DFT results

crystal, space group, case, functional, remark, result
Ba3HfZrTiO9, "P3m1, #156", biaxially strained by +2% in the (0001) plane, GGA-PBEsol, -, "energy relative to the unstrained cell 11.12 meV/atom; mean in-plane stress, positive in tension 6.313 GPa"
SrGaAlTe4, "P4/nbm, #125", -, PBEsol+D3(BJ), -, energy of formation -0.74 eV per atom
BaHgAsH, "P4/nmm, #129", -, rev-vdW-DF2, -, density of states within about 0.2 eV of the Fermi level 0.141 states/eV per atom
Hf4InC2Se, "P-6m2, #187", -, HSE, doubtful: it includes the strain energy of another functional's geometry, energy of formation -1.07 eV per atom
GaAl4As2N3, "C2, #5", -, HISS+SOC, -, computed smallest direct gap 2.594 eV
TiNbRh4Al2, "Pmm2, #25", -, r²SCAN, -, energy of formation -0.68 eV per atom
Fe3CoMn2, P4/mmm, -, MACE-MPA-0 (machine-learned potential), -, volume 11.1 Å³ per atom
InAl3Sb4, Pmm2, -, DFT-LDA, -, volume 29.6 Å³ per atom
MgPb7SSe7, "P3m1, #156", -, PET-MAD-S 1.6 (machine-learned potential), -, energy of formation -0.63 eV per atom
NaGaH4, Cmcm, -, r2SCAN+D3(BJ), -, energy of formation -0.17 eV per atom
Mo3Pb, "Pm-3n, #223", -, DFT-LDA, -, computed band gap 0.00 eV
Ca3LaFe4C4, I4mm, -, HSE, -, volume 16.4 Å³ per atom